Computed values

crystal, system, functional, remark, a_iso(²⁷Al) [MHz], axial hyperfine coupling constant b of ²⁷Al with A∥ = a + 2b [MHz]
α-aluminum oxide, "Fe substituting for Al, charge 0, spin 5/2, about C3 symmetry, nucleus: Al with 6 O at 1.85 to 1.98 Å, 3.47 Å from the atom with the most spin, mean of 3 alike", PBEsol on HSE06 geometries, the isotropic part lacks core polarization, 1.69, 0.63
w-aluminum nitride, "N-on-Al antisite, charge -3, spin 1/2, about C1 symmetry, nucleus: Al with 4 N at 1.79 to 1.89 Å, 1.79 Å from the atom with the most spin", PBEsol on HSE06 geometries, the isotropic part lacks core polarization, 55.4, 6.94